Computed values

The (116) surface of NdNi2Sb2 (space group I4/mmm) (no spin) was studied in r²SCAN, where its work function Φ equals 3.89 eV.
Within r²SCAN, the (0001) surface of Li2PdSi (space group R-3m) is found to have a work function Φ of 2.87 eV.
Within r²SCAN, a (101)-oriented surface of LiCrN2 (space group No. 122) is found to have a work function Φ of 3.73 eV.
Within r2SCAN+rVV10, a (10-10)-oriented surface of BaHfSe3 (space group No. 194) is found to have a work function Φ of 4.37 eV.
Within r²SCAN, a (010)-oriented surface of RaAu (space group No. 63) is found to have a work function Φ of 2.19 eV.
Within r²SCAN, a (111)-oriented surface of Mg2AuGa8 (space group No. 123) is found to have a work function Φ of 4.22 eV.
A (01-15)-oriented surface of Li4H (space group No. 166) was studied in r²SCAN, where its work function Φ equals 3.03 eV.
A (02-21)-oriented surface of RhAlSi6 (space group No. 148) was studied in r²SCAN, where its work function Φ equals 4.50 eV.
Within r²SCAN, a (01-18)-oriented surface of Y2Th2N3 (space group No. 166) is found to have a work function Φ of 2.24 eV.
A (11-20)-oriented surface of Sc2Zr3Te6 (space group No. 162) was studied in r2SCAN+rVV10, where its work function Φ equals 4.15 eV.
Within r²SCAN, a (130)-oriented surface of UW4C4 (space group No. 87) is found to have a work function Φ of 4.02 eV.
Within r²SCAN, a (100)-oriented surface of PdGa (space group No. 198) is found to have a work function Φ of 4.46 eV.
Within r²SCAN, the (310) surface of PrRe4B4 (space group P42/n) is found to have a work function Φ of 4.18 eV.
A (11-23)-oriented surface of Sc2B2S (space group No. 187) was studied in r²SCAN, where its work function Φ equals 3.34 eV.
A (11-22)-oriented surface of low-temperature phase manganese bismuth was studied in r²SCAN, where its work function Φ equals 4.19 eV.
A (30-31)-oriented surface of KAu5 (space group No. 191) was studied in r²SCAN, where its work function Φ equals 4.10 eV.